Compound	Space group	Case	Method	Result
AlHfTi6	P-6m2, No. 187	1/1 superlattice	SCAN	density of states within about 0.4 eV of the Fermi level 1.019 states/eV per atom
Ga2Bi2SeS	P2/m	2 + 2 superlattice	r2SCAN+D3(BJ)	mean electron mass 0.27 electron masses
Au2Li2SeS	Amm2, No. 38	1/1 superlattice	r2SCAN	volume 24 Å³ per atom
In3AgSbAsSe2	Pmm2, No. 25	3/3 superlattice	PBEsol	energy of formation -0.2 eV per atom